At the PBEsol on r2SCAN geometries level, vacancy-assisted potassium migration in niobium(IV) carbide in Fm$\bar{3}$m, #225 (substitutional on the Nb site, paired with V_Nb) (remark: not checked against measurements; the ideal crystal is unstable in this method; an upper bound; activation energies built on it missed their lab check) shows a migration barrier (in all three dimensions) of 4.49 eV and a top of the highest hop in which the guest moves (above the lowest guest-vacancy pair) of 3.78 eV.
At the HSE06 level, zinc hopping between interstitial positions in anatase titania in I4$_{1}$/amd, #141 (path: the lowest for long-range travel, charge +2) (remark: not checked against measurements) shows a migration barrier of 0.66 eV, a migration volume (positive if pressure raises the barrier) of 2.1 Å³, a slope of the migration barrier with tensile biaxial strain in the (001) plane of 54 meV/%, a slope of the migration barrier with tensile strain under uniaxial stress along [100] (minimum over orientations) of -60 meV/% and a slope of the migration barrier with tensile strain under uniaxial stress along [100] (maximum over orientations) of 103 meV/%.
At the optB86b-vdW on r2SCAN geometries level, vacancy-assisted beryllium migration in iridium dioxide in P4$_{2}$/mnm, #136 (substitutional on the Ir site, paired with V_Ir) (remark: not checked against measurements; a structure wasn't relaxed in its final electronic state; a lower path may be missing; activation energies built on it missed their lab check) shows a migration barrier (along [1-10]) of 3.57 eV, a upper bound on the migration barrier (in all three dimensions) of 3.97 eV and a top of the highest hop in which the guest moves (above the lowest guest-vacancy pair) of 3.66 eV.
At the r²SCAN level, vacancy-assisted calcium migration in niobium diboride in P6/mmm, #191 (substitutional on the Nb site, paired with V_Nb) (remark: not checked against measurements; the ideal crystal is unstable in this method; activation energies built on it missed their lab check) shows a migration barrier (within the (001) plane) of 6.16 eV, a upper bound on the migration barrier (in all three dimensions) of 9.38 eV and a top of the highest hop in which the guest moves (above the lowest guest-vacancy pair) of 4.60 eV.
According to r²SCAN, vacancy-assisted osmium migration in hafnium monocarbide in Fm$\bar{3}$m, #225 (substitutional on the C site, paired with V_C) (remark: not checked against measurements; activation energies built on it missed their lab check) has a migration barrier (in all three dimensions) of 2.87 eV and a top of the highest hop in which the guest moves (above the lowest guest-vacancy pair) of 0.60 eV.
According to optB86b-vdW on r2SCAN geometries, vacancy-assisted beryllium migration in wolfram in Im$\bar{3}$m, #229 (substitutional on the W site, paired with V_W) (remark: not checked against measurements) has a migration barrier (in all three dimensions) of 1.70 eV, a top of the highest hop in which the guest moves (above the lowest guest-vacancy pair) of 0.24 eV and a solute-vacancy binding energy (positive if they attract) of 0.00 eV.
At the RPBE level, diffusion of the pair of substitutional Si and a vacancy on Al sites along the Σ11 (113)[1-10] symmetric tilt grain boundary in L12 Al3Sc (remark: not checked against measurements; a lower path may exist) shows a migration barrier (along [1-10]) of 0.93 eV, a migration barrier (along [33-2]) of 1.10 eV, a migration barrier in the easiest direction minus the bulk's of -0.05 eV and a migration barrier in the easiest direction minus the bulk's, plus the segregation energy of -0.17 eV.
At the optB86b-vdW on r2SCAN geometries level, vacancy-assisted cadmium migration in vanadium mononitride in P$\bar{6}$m2, #187 (on the V sublattice, in a pair with one V vacancy) (remark: not checked against measurements; a structure wasn't relaxed in its final electronic state; activation energies built on it missed their lab check) shows a migration barrier (within the (001) plane) of 2.69 eV, a upper bound on the migration barrier (in all three dimensions) of 2.98 eV and a top of the highest hop in which the guest moves (above the lowest guest-vacancy pair) of 1.37 eV.